Simulation summary

One impact of a neutral 8 eV He atom on bare (100) face of W (projectile launched perpendicular to the surface, aimed to miss one top-layer tungsten atom by 1.86 Å and another by 1.91 Å, 0 K target, depths taken from the highest host atom, negative above it) was studied in r2SCAN molecular dynamics (remark: one trajectory, not a mean), where its projectile kinetic energy at 22.8 fs equals 1.31 eV, its projectile kinetic energy at 26.6 fs equals 1.72 eV, its projectile kinetic energy at 41.2 fs equals 3.59 eV, its projectile kinetic energy at 49.7 fs equals 6.16 eV, its projectile kinetic energy at 53.4 fs equals 6.53 eV and its projectile kinetic energy at 60.7 fs equals 6.72 eV.
Within r2SCAN molecular dynamics, one impact of a neutral 50 eV Ar atom on Cl-passivated 2×1 Si(100) surface with each dimer atom capped by a single Cl (incident along the normal, aimed at a point 0.1 Å from the highest atom, which is Cl, on a line that passes 0.10 Å from Cl 1.9 Å above the top and 0.67 Å from Si at the top, slab at 0 K, depths below the host's highest atom, negative above it) (remark: one trajectory, not a mean) is found to have a projectile kinetic energy at 54.7 fs of 0.57 eV, a projectile kinetic energy at 92.1 fs of 0.50 eV, a projectile kinetic energy at 133.7 fs of 0.45 eV, a projectile kinetic energy at 173.9 fs of 0.48 eV and a projectile kinetic energy at 215.9 fs of 0.49 eV.